{"formula": "Ti5C4N", "sg": "R-3m, #166", "case": "Cl substituting for C (site 2 of 2), on 1 of 16 sublattice sites", "xc": "TM", "D(E) averaged from about 0.4 eV below to about 0.4 eV above EF [states/eV per atom]": 0.271}